Computed values

Crystal; Symmetry; Case; Method; Remark; Result; experiment
Fe2RhCo; P4/mmm, tetragonal; -; PBEsol; -; "elastic constant C12 175.7 GPa; elastic constant C13 194.8 GPa; elastic constant C33 279.9 GPa; elastic constant C44 136.1 GPa; largest local magnetic moment (spin contribution) 2.906 Bohr magnetons; VRH Poisson's ratio 0.320"; -
Zn3Al2O6; Cm; -; SevenNet-l3i5 (machine-learned potential); -; cell volume per atom 10.9 A^3/atom; -
Sn2GeSi5; Pmm2, orthorhombic; point defect Ge_Si^{0} (next to 1 Ge, 2 Si and 1 Sn), 32-atom supercell, elemental reference states; PBEsol; -; formation energy E_f -0.06 eV; -
Zn2SnGeO6; R3, rhombohedral; point defect Va_Sn^{0}, supercell of 40 atoms; PBE; -; "avg. 1NN radial relaxation around the defect (+ outward, − inward) 0.144 Å; largest displacement magnitude among host-lattice atoms 0.468 Å"; -
(110) NaLaO2 surface; I41/amd, tetragonal; film thickness 8.5 Å; PBE+D3; -; EA 1.65 eV; -
(110) HfSnS4 surface; Imma, orthorhombic; film thickness 10.3 Å; LDA; -; EA 5.35 eV; -
MnFeTe2; P-3m1, trigonal; -; PBE; -; "a 4.144 Å; unit-cell edge length c 5.345 Å; ρ_calc 7.645 g/cm3; ⟨d_NN⟩ 2.673 Å; minimum interatomic distance 2.672 Å"; -
(0001) TaGe2 surface; P6222, hexagonal; film thickness 4.5 Å; PBEsol; -; work function Φ 4.43 eV; -
In6NP5; P2, monoclinic; point defect Va_In^{0} (next to 1 N), supercell of 24 atoms; B3LYP; doubtful; "net spin magnetisation per cell 0.000 Bohr magnetons; largest local magnetic moment (spin contribution) 0.006 Bohr magnetons"; -
CdI2-type SnSe2; -; -; LDA; doubtful: the gap is so narrow that the bands may be crossed or inverted; theoretical VBM–CBM gap 0.14 eV; band gap 1.02 eV
(11-20) InAl2As3 surface; P3m1, trigonal; film thickness 4.1 Å; PBEsol; -; EA 3.74 eV; -
(11-20) CoFe surface; R-3m, rhombohedral; film thickness 7.4 Å; PBEsol; -; surface energy σ 2.75 J m⁻²; -